compound, symmetry, system, method, remark, S at carrier concentration 1e+18 cm⁻³ and T = 900 K [uV/K], S at carrier concentration 1e+19 cm⁻³ and T = 900 K [uV/K], S at carrier concentration 1e+20 cm⁻³ and T = 900 K [uV/K], S at carrier concentration 1e+21 cm⁻³ and T = 900 K [uV/K]
Ba5OSe4, "I4, tetragonal", holes, r2SCAN + spin-orbit coupling, -, 743, 545, 349, 166
Cu2HgSnTeS3, "Cm, monoclinic", holes, r2SCAN + spin-orbit coupling, "The undoped crystal's own electrons and holes change the coefficient by 10 μV/K or more up to 10¹⁹ per cm³ at 300 K, up to 10²⁰ at 600 K and up to 10²⁰ at 900 K, and the second set's often at heavier doping and lower temperature too. Those values, of which some even have their sign reversed, hang on the gap, and on giving electrons and holes the same relaxation time. r2SCAN usually makes a gap too narrow. HSE06 gives these bands a gap of 0.51 eV", -64, -46, 130, 157
CaNb2O4, "Pbcm, orthorhombic", conduction-band electrons, r2SCAN + spin-orbit coupling, -, -754, -557, -359, -169
BaPdAs2, "Cmcm, orthorhombic", holes, r2SCAN + spin-orbit coupling, "The undoped crystal's own electrons and holes change the coefficient by 10 μV/K or more up to 10²¹ per cm³ at 300 K, up to 10²¹ at 600 K and up to 10²¹ at 900 K, and the second set's often at heavier doping and lower temperature too. Those values, of which some even have their sign reversed, hang on the overlap, and on giving electrons and holes the same relaxation time. r2SCAN can close a real gap. HSE06 gives these bands no gap", -5, -5, -5, -5
Sr2SnO2Se2, C2/m, electrons, HSE06 + spin-orbit coupling, -, -720, -523, -332, -160
claudetite II (As2O3), "P2_1/c, monoclinic", holes, r2SCAN + spin-orbit coupling, -, 706, 508, 312, 129
Sb8Se9S3, "P-1, triclinic", holes, HSE06, -, 712, 517, 320, 133
gamma-Si3N4, -, holes, HSE06 + spin-orbit coupling, -, 834, 636, 438, 241
BaSiO3, "R-3m, rhombohedral", holes, r2SCAN + spin-orbit coupling, -, 741, 543, 346, 164
BiGa2BO6, "C2/c, monoclinic", holes, r2SCAN + spin-orbit coupling, -, 771, 573, 375, 178
CdH10C8O12, "P-1, triclinic", holes, r2SCAN + spin-orbit coupling, -, 759, 560, 361, 157
K2Pt(CN)6, P-31m, electrons, HSE06 + spin-orbit coupling, "The electrons are so heavy that they may hop rather than move in bands, which the calculation assumes", -799, -600, -401, -197